tetragonal ordered Sc0.5Al0.5N (P4/nmm) (at 4.5 gigapascals) was studied in SOGGA (remark: without LO-TO splitting), where its highest zone-center phonon frequency equals 784 cm⁻¹.

thortveitite-type Ca2As2O7 (C2/m) was studied in evGW0@r2SCAN, where its computed band gap equals 7.19 eV.

Within r2SCAN meta-GGA, CaCdAg4S4 (C2/m) is found to have a lowest optical phonon at the zone centre (negative if imaginary) of 33.27 cm⁻¹.

tetragonal ordered In0.5Ga0.5As (P4/nmm) was studied in r2SCAN meta-GGA, where its volume equals 22.1 Å³ per atom.